Simulation summary

crystal, symmetry, theory, p-type pinning level above the G0W0 valence band edge [eV], n-type doping limit below the G0W0 CBM [eV]
orthorhombic bismuth metasilicate, No. 36, "r2SCAN for the defects, against the other code's G0W0 band edges", 1.71, 0.69
SrGeO3 (strontium germanate), No. 2, "r2SCAN for the defects, against the other code's G0W0 band edges", 2.06, 0.86
Ti3GeO8, No. 21, "r2SCAN for the defects, against the other code's G0W0 band edges", 1.90, 0.01
CaAl2O4 (monocalcium aluminate), No. 11, "r2SCAN for the defects, against the other code's G0W0 band edges", 1.86, 1.50